{"compound": "zincblende GaP", "space_group": "F4̄3m", "system": "Re-on-Ga substitution (ReGa), lowest-energy configuration for each charge state", "method": "HSE", "remark": "a doubtful electronic state; not checked against measurements", "transition level above the valence band top at a hydrostatic volume change of -1.5% (+1/0) [eV]": 0.375, "transition level above the valence band top at a hydrostatic volume change of +1.5% (+1/0) [eV]": 0.414, "transition level above the valence band top at -2% biaxial strain in the (001) plane in the most favourable orientation (+1/0) [eV]": 0.307, "transition level above the valence band top at -1% strain under uniaxial stress along [110] in the most favourable orientation (+1/0) [eV]": 0.332, "transition level above the valence band top at +1% strain under uniaxial stress along [110] in the most favourable orientation (+1/0) [eV]": 0.365}
{"compound": "[Bi(HSO₄)(H₂O)₇]²⁺ in aqueous solution", "system": "dodecahedral, singlet, ligand bound by 1 sulfuryl O, protonated at sulfuryl O; ligand, in any protonation state: sulfate", "method": "ωB97M-V/SMD//B3LYP-D4 with no outer waters", "HOMO energy [eV]": -10.764, "LUMO energy (may be a diffuse state) [eV]": 0.371, "continuum solvation energy [kJ/mol]": -1155.4, "dipole moment (about the center of mass) [D]": 27.28}
{"compound": "diamond cubic Si", "space_group": "Fd-3m", "system": "Au on Si's site next to interstitial Fe, charge 0, spin 3/2, about Cs symmetry, nucleus: Au with 4 Si at 2.33 to 2.47 Å and 1 Fe at 2.56 Å, part of the defect, 2.56 Å from the atom with the most spin", "method": "r²SCAN on HSE06 geometries", "remark": "transition-metal guests' couplings missed their lab check", "isotropic ¹⁹⁷Au hyperfine coupling a [MHz]": 10.3, "axial ¹⁹⁷Au hyperfine coupling b (A∥ = a + 2b) [MHz]": 2.24}
{"compound": "non-crystalline In-Ga oxide of metal composition In:Ga = 3:1", "system": "In atom (bonded to 6 O; to 5 O without the defect; 2.52 Å from the defect) at interstitial H (charge +1; as a hydroxyl; nearest metals Ga at 2.5 Å, In at 2.5 Å, Ga at 2.7 Å, In at 2.7 Å and Ga at 3.0 Å)", "method": "LAK on r²SCAN geometries", "remark": "such values missed their lab check, which had only other elements; a learned potential made the glass; includes a lasting rearrangement of the glass", "quadrupole coupling C_Q of ¹¹⁵In [MHz]": 302}